Relaxed structures from a DFT study of O on Si's site at the 90° Shockley partial in Si (Fd-3m)

They can include metastable forms and reference structures, such as a clean host or a free molecule. Learned potentials proposed many of the starting structures, and made any amorphous part.

The defect in the dipole's cell (OSi575), relaxed in r2SCAN:
576
Lattice="18.8433 -18.9121 -0.0004 21.0148 18.9121 -0.0003 0 0 15.3992" pbc="T T T"
Si 23.085 -12.985 0.047
Si 18.672 -12.199 0.043
Si 25.256 -12.147 0.039
Si 11.931 -9.85 0.033
Si 18.644 -9.838 -0.001
Si 14.169 -9.048 0
Si 9.706 -5.787 0.048
Si 30.719 5.789 0.044
Si 26.257 9.053 0
Si 15.194 9.835 -0.001
Si 21.787 9.85 -0.001
Si 28.495 9.855 0.032
Si 15.167 12.162 0.042
Si 21.751 12.211 0.047
Si 21.006 -16.148 0.106
Si 16.55 -15.35 0.098
Si 16.455 -12.99 0.051
Si 7.475 -6.656 0.053
Si 9.695 -3.369 0.068
Si 31.739 -2.907 0.118
Si 5.061 -2.746 0.114
Si 35.352 2.751 0.112
Si 8.647 2.908 0.132
Si 30.726 3.37 0.063
Si 4.339 3.574 0.105
Si 32.948 6.661 0.05
Si 17.331 13.006 0.061
Si 23.967 12.998 0.053
Si 17.171 15.353 0.15
Si 23.863 15.36 0.101
Si 19.365 16.157 0.133
Si 37.931 -0.393 0.203
Si 2.476 0.406 0.2
Si 4.735 -0.388 0.266
Si 35.673 0.394 0.266
Si 31.32 -0.625 0.495
Si 9.088 0.627 0.534
Si 29.039 -0.656 1.351
Si 11.36 0.634 1.422
Si 15.745 -0.392 1.687
Si 22.42 -0.386 1.739
Si 18.009 0.395 1.745
Si 24.682 0.4 1.672
Si 26.394 -5.863 1.843
Si 13.151 -3.471 1.822
Si 19.914 -3.539 1.819
Si 26.525 -3.531 1.762
Si 15.453 -2.739 1.814
Si 22.154 -2.735 1.803
Si 18.287 2.744 1.811
Si 24.975 2.744 1.808
Si 11.775 2.917 1.784
Si 20.523 3.549 1.819
Si 27.277 3.468 1.814
Si 13.989 3.606 1.801
Si 14.05 5.946 1.847
Si 15.293 -9.842 1.929
Si 21.961 -9.831 1.92
Si 28.522 -9.767 1.874
Si 17.526 -9.055 1.917
Si 24.158 -9.013 1.909
Si 17.562 -6.69 1.872
Si 24.194 -6.67 1.867
Si 30.692 -6.625 1.95
Si 13.086 -5.853 1.878
Si 19.796 -5.898 1.862
Si 28.762 -2.905 1.88
Si 20.632 5.909 1.864
Si 27.34 5.852 1.875
Si 16.259 6.705 1.868
Si 22.865 6.699 1.871
Si 9.688 6.823 1.869
Si 16.281 9.049 1.915
Si 22.899 9.063 1.918
Si 25.131 9.846 1.929
Si 11.868 9.925 1.926
Si 18.477 9.854 1.923
Si 17.695 -16.14 2.029
Si 19.893 -15.343 2.023
Si 13.084 -13.03 1.981
Si 19.791 -12.987 1.974
Si 15.312 -12.216 1.969
Si 21.989 -12.186 1.965
Si 10.814 -9.027 1.959
Si 10.828 -6.621 1.961
Si 32.921 -6.001 1.976
Si 6.318 -5.885 1.984
Si 6.241 -3.512 2.024
Si 8.464 -2.645 2.031
Si 31.943 2.624 2.033
Si 5.441 2.778 2.04
Si 34.166 3.505 2.022
Si 7.568 3.676 2.044
Si 7.512 6.011 1.971
Si 29.596 6.623 1.956
Si 29.61 9.03 1.958
Si 18.437 12.208 1.973
Si 25.106 12.218 1.971
Si 20.634 13.004 1.978
Si 20.52 15.36 2.028
Si 22.72 16.155 2.032
Si 32.702 -3.698 2.081
Si 34.86 -2.777 2.098
Si 1.405 -0.395 2.119
Si 39.009 0.411 2.117
Si 34.594 -0.421 2.214
Si 5.804 0.429 2.213
Si 8.085 -0.306 2.393
Si 32.311 0.27 2.374
Si 12.373 -0.3 3.417
Si 28.055 0.281 3.358
Si 25.761 -0.405 3.571
Si 14.668 0.411 3.586
Si 16.558 -3.537 3.745
Si 23.232 -3.527 3.73
Si 18.823 -2.75 3.739
Si 25.465 -2.753 3.674
Si 12.025 -2.643 3.739
Si 19.086 -0.399 3.676
Si 21.342 0.408 3.671
Si 28.397 2.625 3.733
Si 14.996 2.756 3.717
Si 21.61 2.759 3.739
Si 17.22 3.54 3.739
Si 23.872 3.546 3.738
Si 10.773 3.766 3.735
Si 18.64 -9.84 3.847
Si 25.273 -9.76 3.838
Si 14.168 -9.05 3.85
Si 20.856 -9.044 3.836
Si 27.485 -8.948 3.797
Si 14.199 -6.667 3.807
Si 20.89 -6.686 3.791
Si 27.501 -6.587 3.783
Si 16.455 -5.9 3.792
Si 23.105 -5.88 3.778
Si 17.325 5.896 3.786
Si 23.972 5.908 3.79
Si 10.779 6.072 3.776
Si 19.539 6.699 3.794
Si 26.228 6.67 3.803
Si 12.994 6.758 3.772
Si 12.996 9.083 3.799
Si 19.571 9.058 3.841
Si 26.256 9.053 3.849
Si 15.2 9.835 3.847
Si 21.786 9.851 3.849
Si 16.551 -15.351 3.944
Si 16.454 -12.991 3.899
Si 23.103 -12.962 3.895
Si 18.67 -12.2 3.891
Si 25.28 -12.11 3.888
Si 11.93 -9.853 3.883
Si 7.475 -6.656 3.903
Si 9.705 -5.787 3.897
Si 29.713 -5.777 3.938
Si 9.694 -3.369 3.919
Si 30.718 3.367 3.911
Si 30.716 5.787 3.892
Si 32.946 6.657 3.9
Si 28.495 9.855 3.882
Si 15.167 12.165 3.907
Si 21.752 12.212 3.895
Si 17.338 12.998 3.906
Si 23.967 13 3.901
Si 23.863 15.36 3.947
Si 21.015 -16.138 3.955
Si 31.528 -3.078 4.047
Si 5.061 -2.745 3.962
Si 37.933 -0.393 4.046
Si 2.48 0.412 4.048
Si 35.355 2.75 3.956
Si 8.646 2.905 3.98
Si 4.35 3.589 3.954
Si 17.216 15.348 3.957
Si 19.396 16.162 3.954
Si 4.736 -0.387 4.113
Si 35.672 0.393 4.109
Si 31.29 -0.737 4.335
Si 9.088 0.625 4.384
O 29.978 -4.018 4.451
Si 29.051 -0.756 5.17
Si 11.359 0.634 5.272
Si 28.836 -3.089 5.533
Si 15.744 -0.391 5.536
Si 24.682 0.4 5.516
Si 26.546 -3.636 5.557
Si 22.157 -2.735 5.646
Si 22.42 -0.385 5.588
Si 18.008 0.396 5.594
Si 11.775 2.917 5.634
Si 13.988 3.607 5.65
Si 28.524 -9.78 5.719
Si 17.562 -6.69 5.722
Si 24.155 -6.699 5.71
Si 13.085 -5.853 5.728
Si 19.797 -5.898 5.711
Si 26.361 -5.947 5.704
Si 13.15 -3.471 5.671
Si 19.915 -3.54 5.667
Si 15.452 -2.738 5.663
Si 18.286 2.745 5.66
Si 24.973 2.745 5.655
Si 27.275 3.468 5.657
Si 20.522 3.55 5.668
Si 14.05 5.948 5.693
Si 20.631 5.909 5.713
Si 27.34 5.852 5.723
Si 16.26 6.703 5.717
Si 22.864 6.7 5.72
Si 9.686 6.813 5.709
Si 11.906 9.811 5.728
Si 13.084 -13.033 5.83
Si 19.787 -12.992 5.821
Si 15.312 -12.217 5.818
Si 21.985 -12.195 5.813
Si 15.293 -9.843 5.779
Si 21.951 -9.843 5.764
Si 17.526 -9.055 5.766
Si 10.814 -9.028 5.808
Si 24.147 -9.036 5.756
Si 30.762 -6.785 5.767
Si 10.827 -6.621 5.81
Si 6.317 -5.885 5.834
Si 7.509 6.005 5.818
Si 29.596 6.622 5.805
Si 16.283 9.045 5.765
Si 29.61 9.029 5.808
Si 22.898 9.063 5.768
Si 25.13 9.847 5.778
Si 18.478 9.853 5.772
Si 18.441 12.207 5.823
Si 25.105 12.219 5.82
Si 20.637 13.005 5.826
Si 17.693 -16.142 5.876
Si 19.89 -15.347 5.871
Si 32.941 -6.001 5.859
Si 32.829 -3.675 5.9
Si 6.24 -3.512 5.873
Si 34.957 -2.765 5.881
Si 8.463 -2.646 5.88
Si 31.949 2.611 5.853
Si 5.439 2.776 5.889
Si 34.168 3.501 5.865
Si 7.567 3.671 5.891
Si 20.518 15.36 5.871
Si 22.719 16.155 5.877
Si 1.405 -0.395 5.964
Si 39.008 0.409 5.963
Si 34.598 -0.423 6.053
Si 5.803 0.427 6.062
Si 8.084 -0.307 6.243
Si 32.295 0.248 6.195
Si 28.06 0.232 7.205
Si 12.372 -0.3 7.267
Si 25.763 -0.411 7.409
Si 14.667 0.412 7.436
Si 23.267 -3.531 7.549
Si 25.522 -2.757 7.497
Si 19.085 -0.398 7.525
Si 21.341 0.409 7.519
Si 28.409 2.601 7.548
Si 20.891 -6.685 7.641
Si 27.434 -6.733 7.634
Si 16.454 -5.899 7.642
Si 23.108 -5.883 7.63
Si 29.676 -3.773 7.613
Si 16.557 -3.535 7.594
Si 18.822 -2.75 7.585
Si 12.024 -2.643 7.589
Si 14.995 2.757 7.567
Si 21.609 2.76 7.588
Si 17.22 3.539 7.589
Si 23.871 3.546 7.586
Si 10.771 3.767 7.584
Si 17.324 5.895 7.636
Si 23.97 5.909 7.639
Si 10.778 6.074 7.624
Si 12.998 6.748 7.628
Si 19.538 6.699 7.644
Si 26.226 6.672 7.65
Si 16.455 -12.99 7.748
Si 23.083 -12.988 7.746
Si 18.671 -12.2 7.74
Si 25.256 -12.154 7.739
Si 11.929 -9.854 7.731
Si 18.642 -9.839 7.695
Si 25.227 -9.821 7.689
Si 14.168 -9.05 7.699
Si 20.859 -9.045 7.684
Si 27.426 -9.05 7.651
Si 14.199 -6.667 7.657
Si 29.658 -6.073 7.677
Si 9.705 -5.787 7.747
Si 30.731 3.35 7.747
Si 30.719 5.776 7.736
Si 32.947 6.655 7.748
Si 13.005 9.068 7.659
Si 19.571 9.058 7.691
Si 26.255 9.055 7.698
Si 15.207 9.824 7.702
Si 21.785 9.852 7.698
Si 28.494 9.856 7.731
Si 21.752 12.213 7.745
Si 21.005 -16.15 7.805
Si 16.551 -15.351 7.793
Si 7.474 -6.656 7.753
Si 9.693 -3.369 7.769
Si 5.06 -2.746 7.811
Si 35.354 2.752 7.805
Si 8.646 2.904 7.829
Si 4.338 3.571 7.804
Si 15.189 12.153 7.769
Si 17.351 13 7.76
Si 23.967 13.001 7.75
Si 17.219 15.35 7.804
Si 23.861 15.361 7.795
Si 19.399 16.16 7.803
Si 31.795 -2.907 7.859
Si 37.932 -0.394 7.892
Si 2.476 0.404 7.897
Si 4.735 -0.389 7.962
Si 35.67 0.395 7.954
Si 31.332 -0.627 8.226
Si 9.087 0.625 8.234
Si 29.061 -0.629 9.1
Si 11.358 0.635 9.122
Si 15.742 -0.387 9.387
Si 22.423 -0.387 9.433
Si 18.007 0.396 9.444
Si 24.686 0.396 9.363
Si 26.374 -5.926 9.547
Si 26.441 -3.589 9.48
Si 13.15 -3.47 9.521
Si 19.928 -3.539 9.503
Si 28.648 -2.901 9.481
Si 15.452 -2.735 9.513
Si 22.177 -2.738 9.476
Si 18.285 2.745 9.511
Si 24.979 2.741 9.498
Si 11.774 2.918 9.484
Si 27.284 3.456 9.489
Si 13.989 3.603 9.503
Si 20.521 3.551 9.518
Si 15.297 -9.838 9.628
Si 21.948 -9.842 9.617
Si 28.522 -9.798 9.575
Si 17.529 -9.052 9.615
Si 24.144 -9.035 9.608
Si 30.748 -6.801 9.609
Si 17.564 -6.688 9.571
Si 24.168 -6.692 9.563
Si 13.086 -5.852 9.578
Si 19.799 -5.897 9.56
Si 27.343 5.845 9.559
Si 14.052 5.941 9.55
Si 20.629 5.91 9.564
Si 29.598 6.617 9.65
Si 16.261 6.698 9.57
Si 22.863 6.701 9.569
Si 9.685 6.799 9.565
Si 16.286 9.039 9.62
Si 22.896 9.065 9.618
Si 11.907 9.8 9.589
Si 25.128 9.849 9.627
Si 18.479 9.853 9.624
Si 17.69 -16.143 9.727
Si 19.888 -15.349 9.722
Si 13.091 -13.02 9.68
Si 19.785 -12.992 9.672
Si 15.318 -12.21 9.667
Si 21.983 -12.196 9.664
Si 10.815 -9.028 9.657
Si 10.828 -6.621 9.66
Si 32.925 -5.991 9.688
Si 6.316 -5.886 9.684
Si 6.236 -3.512 9.725
Si 8.46 -2.646 9.732
Si 31.958 2.651 9.719
Si 5.435 2.77 9.74
Si 34.178 3.519 9.717
Si 7.564 3.663 9.743
Si 7.506 5.994 9.671
Si 29.611 9.026 9.654
Si 18.447 12.207 9.677
Si 25.103 12.22 9.67
Si 20.641 13.004 9.679
Si 20.521 15.359 9.723
Si 22.72 16.152 9.729
Si 32.871 -3.66 9.769
Si 34.991 -2.761 9.753
Si 1.403 -0.399 9.814
Si 39.007 0.408 9.811
Si 34.617 -0.416 9.911
Si 5.8 0.423 9.914
Si 8.082 -0.307 10.093
Si 32.338 0.315 10.079
Si 12.373 -0.298 11.118
Si 28.046 0.318 11.088
Si 25.754 -0.394 11.27
Si 14.666 0.416 11.29
Si 29.654 -3.748 11.426
Si 16.564 -3.535 11.438
Si 23.207 -3.526 11.425
Si 18.833 -2.75 11.429
Si 25.425 -2.736 11.392
Si 12.025 -2.642 11.438
Si 19.088 -0.398 11.372
Si 21.344 0.407 11.366
Si 28.399 2.656 11.42
Si 14.992 2.763 11.425
Si 21.612 2.758 11.435
Si 17.22 3.539 11.442
Si 23.875 3.545 11.431
Si 10.771 3.763 11.437
Si 18.64 -9.839 11.547
Si 25.226 -9.821 11.539
Si 14.172 -9.047 11.549
Si 20.855 -9.045 11.536
Si 27.422 -9.045 11.498
Si 14.202 -6.665 11.507
Si 20.89 -6.687 11.491
Si 27.427 -6.726 11.481
Si 29.644 -6.049 11.505
Si 16.458 -5.898 11.492
Si 23.104 -5.882 11.481
Si 17.323 5.893 11.49
Si 23.972 5.908 11.485
Si 10.778 6.068 11.48
Si 12.998 6.743 11.485
Si 19.537 6.7 11.497
Si 26.228 6.67 11.491
Si 13.003 9.061 11.518
Si 19.569 9.059 11.545
Si 26.256 9.053 11.542
Si 15.201 9.829 11.548
Si 16.553 -15.349 11.645
Si 16.456 -12.989 11.599
Si 23.081 -12.99 11.596
Si 18.671 -12.2 11.591
Si 25.254 -12.155 11.589
Si 11.932 -9.85 11.582
Si 7.474 -6.657 11.602
Si 9.705 -5.787 11.597
Si 9.694 -3.369 11.618
Si 30.729 3.375 11.608
Si 30.719 5.791 11.591
Si 32.95 6.662 11.599
Si 21.784 9.852 11.551
Si 28.496 9.853 11.579
Si 15.175 12.161 11.604
Si 21.751 12.213 11.599
Si 17.344 13 11.607
Si 23.966 12.999 11.604
Si 21.002 -16.151 11.656
Si 31.776 -2.89 11.69
Si 5.053 -2.748 11.665
Si 37.942 -0.393 11.746
Si 2.471 0.402 11.749
Si 35.356 2.756 11.658
Si 8.645 2.902 11.681
Si 4.336 3.57 11.654
Si 17.242 15.352 11.67
Si 23.852 15.359 11.653
Si 19.415 16.161 11.664
Si 4.731 -0.391 11.815
Si 35.687 0.401 11.81
Si 31.331 -0.609 12.069
Si 9.088 0.623 12.085
Si 29.058 -0.608 12.942
Si 11.359 0.634 12.975
Si 15.746 -0.391 13.235
Si 24.677 0.41 13.219
Si 26.432 -3.575 13.326
Si 28.641 -2.886 13.305
Si 22.417 -0.383 13.286
Si 18.011 0.394 13.293
Si 11.773 2.918 13.338
Si 28.52 -9.788 13.424
Si 30.733 -6.773 13.448
Si 17.566 -6.688 13.423
Si 24.171 -6.687 13.414
Si 13.087 -5.852 13.427
Si 19.801 -5.897 13.414
Si 26.374 -5.913 13.397
Si 13.154 -3.47 13.369
Si 19.909 -3.538 13.365
Si 15.458 -2.738 13.36
Si 22.145 -2.732 13.351
Si 18.288 2.743 13.36
Si 24.975 2.753 13.352
Si 20.526 3.548 13.367
Si 27.273 3.49 13.353
Si 13.985 3.615 13.363
Si 20.633 5.907 13.413
Si 27.337 5.867 13.415
Si 14.043 5.96 13.418
Si 16.257 6.703 13.421
Si 22.867 6.697 13.419
Si 9.684 6.808 13.415
Si 11.9 9.825 13.437
Si 13.092 -13.019 13.531
Si 19.785 -12.991 13.523
Si 15.318 -12.209 13.518
Si 21.983 -12.195 13.515
Si 15.297 -9.837 13.479
Si 21.949 -9.84 13.467
Si 17.53 -9.052 13.467
Si 10.815 -9.026 13.508
Si 24.144 -9.03 13.457
Si 10.828 -6.619 13.509
Si 32.916 -5.984 13.525
Si 6.317 -5.887 13.534
Si 7.507 5.998 13.521
Si 29.598 6.625 13.505
Si 16.279 9.044 13.469
Si 29.611 9.031 13.507
Si 22.899 9.061 13.467
Si 25.132 9.842 13.477
Si 18.473 9.856 13.477
Si 18.436 12.211 13.529
Si 25.106 12.216 13.521
Si 20.633 13.004 13.531
Si 17.69 -16.143 13.58
Si 19.888 -15.348 13.573
Si 32.852 -3.657 13.602
Si 6.239 -3.513 13.574
Si 34.975 -2.761 13.6
Si 8.462 -2.646 13.581
Si 31.958 2.652 13.573
Si 5.436 2.772 13.59
Si 34.178 3.519 13.57
Si 7.565 3.667 13.593
Si 20.504 15.359 13.595
Si 22.708 16.151 13.592
Si 1.401 -0.399 13.67
Si 39.006 0.408 13.669
Si 34.618 -0.414 13.755
Si 5.801 0.425 13.763
Si 8.082 -0.307 13.944
Si 32.341 0.314 13.928
Si 28.045 0.337 14.93
Si 12.374 -0.301 14.967
Si 25.758 -0.386 15.114
Si 14.669 0.41 15.136
Si 19.086 -0.399 15.225
Si 21.342 0.408 15.221
Si 27.423 -9.03 15.346
Si 20.898 -6.683 15.345
Si 27.434 -6.711 15.332
Si 29.638 -5.991 15.346
Si 16.455 -5.899 15.342
Si 23.114 -5.874 15.335
Si 29.586 -3.691 15.287
Si 16.558 -3.536 15.294
Si 23.223 -3.519 15.279
Si 18.822 -2.75 15.289
Si 25.447 -2.727 15.252
Si 12.027 -2.644 15.287
Si 28.396 2.665 15.267
Si 14.997 2.754 15.269
Si 21.611 2.759 15.288
Si 17.222 3.539 15.29
Si 23.874 3.545 15.288
Si 10.772 3.772 15.289
Si 17.325 5.895 15.338
Si 23.972 5.908 15.339
Si 10.776 6.079 15.332
Si 19.54 6.698 15.344
Si 12.983 6.79 15.35
Si 25.23 -9.813 15.388
Si 20.861 -9.042 15.388
Si 14.2 -6.666 15.357
Si 26.228 6.67 15.353
Si 12.976 9.126 15.394
Si 19.572 9.057 15.392
